First-principles data

Zr5IrGa2 [I4/mmm] was studied in GGA-PBEsol, where its average volume per atom equals 18.6 Å³/atom.
Within r²SCAN+rVV10, Cr3Ir [Pm-3n] (+3% biaxial strain in the (001) plane) is found to have an electronic density of states near the Fermi level (within about 0.2 eV) of 1.502 states/eV per atom, an E(ε) − E(0) of 33.68 meV atom⁻¹ and an average in-plane stress (σ_xx + σ_yy)/2 (tensile > 0) of 14.03 GPa.
AuBi [P6₃/mmc] was studied in r²SCAN, where its formation energy equals -0.01 eV atom⁻¹.
ZrPdGe2 [P4/nmm] (on the lattice of ZrCoGe2) was studied in r²SCAN, where its theoretical energy band gap equals 0.00 eV.
N [P1̄] was studied in GAM (remark: doubtful), where its hole effective mass (harmonic mean over directions) equals 5.148 m_e.
Within PET-OMat-S (machine-learned potential), CoNi₃V₂ [P4/mmm] is found to have a Voigt–Reuss–Hill shear modulus of 79.80 GPa, a Young's modulus (Voigt–Reuss–Hill average) of 210.7 GPa, an elastic constant C11 of 346.0 GPa, an elastic constant C12 of 91.27 GPa, an elastic constant C13 of 144.8 GPa and an elastic constant C33 of 305.4 GPa.
Within GGA-PBEsol, Ir₅MnTi₂ [Amm2] is found to have a net magnetization of 0.36 μB per atom.
Within B3LYP, Cd₂S₂Se₃Zn₃ [Imm2] is found to have a theoretical minimum vertical band gap of 2.047 eV.